[LDA] LaHCl₂ in #194, neutral vacant La site (Va(La)), periodic cell with 32 atoms (remark: doubtful: differences from other cells or methods may come from unequal k-meshes, smearings or other settings): largest single-site spin moment (m_max) = 0.216 μ_B
[r²SCAN] V-Al compound V₂Al₃ in #12, substitutional Ge impurity at the Al site (Ge(Al)) (14-fold site), x_Ge = 5.56%: lattice parameter along the a axis = 9.109 angstrom, cell parameter along the b axis = 3.390 angstrom, length of lattice vector c = 6.404 angstrom, ⟨d⟩ from the doped site to its 14 NNs = 2.856 angstrom, relative variation of the volume per atom = -0.257 %
[HSE06+D3(BJ)] palladium copper bromide PdCuBr₆ in #12: theoretical VBM–CBM gap = 1.34 eV
[WC] zirconium niobium nitride Zr₃NbN₃ in #63, (110)-oriented surface, 12.6 Å thin film: electronic density of states near the Fermi level (within about 0.2 eV) = 0.706 states/eV per atom